Simulation summary

PBEsol gives Cr substituting for Fe in Co2FeSi in Fm-3m (1 in 8) a density of states within about 0.4 eV of the Fermi level of 1.010 states/eV per atom, a spin polarisation near the Fermi level of -58.49 %, a net spin moment of the cell of 42.22 μB and a largest spin moment on one atom of 2.763 μB.
MS-PBEl predicts that the (010) face of TiNi5 intermetallic in #65 (5.3 Å film) (remark: doubtful: it includes the strain energy of another functional's geometry) has a surface energy of 2.32 J/m².
PBEsol gives Fe4Co3Pd intermetallic in #139 a bulk modulus of 210 GPa.
r2SCAN predicts that FrNa2Li3P2 in R-3m has a volume of 25.0 Å³ per atom.
rev-vdW-DF2 gives Mn3Fe2Co3 in Pmm2 (remark: doubtful: it includes the strain energy of another functional's geometry) an energy of mixing from Mn3Fe5 and Mn3Co5 in the Pmm2 structure of 1.755 meV/atom.
TM gives a neutral cadmium-site vacancy (V(Cd)) in cadmium zinc selenide Cd3Zn4Se7 in #146 (42-atom cell, from the pure elements) (remark: doubtful: it includes the strain energy of another functional's geometry) a formation energy of 3.00 eV.
r2SCAN+SOC gives silver substituting for tungsten (Ag(W)) in hP12-tungsten diboride (1 in 16) a density of states within about 0.4 eV of the Fermi level of 0.247 states/eV per atom.
PET-OMat-S (machine-learned potential) gives the silver zinc antimonide Ag5ZnSb in #123 a formation energy of 0.06 eV per atom.